First-principles data

r²SCAN+SOC run on Tl2CuAgCl6 (space group I4/mmm), neutral Tl-on-Cl antisite defect (site 2 of 2), 30-atom supercell, referenced to the pure elements (remark: doubtful: it includes the strain energy of another functional's geometry) finished: energy of formation = 0.08 eV
MEAM (force field) run on NiPd2 (space group C2/m) finished: bulk modulus K = 187 GPa
r2SCAN run on Ga3NiY3Si2 (space group P-62m), (10-10)-oriented surface, t_film = 17.6 Å finished: work function φ = 3.05 eV
HSE12s run on TaSe2H (space group R3m), two-dimensional (2D) nanosheet, 1L finished: calculated smallest valence-to-conduction band gap at the same k-point = 3.312 eV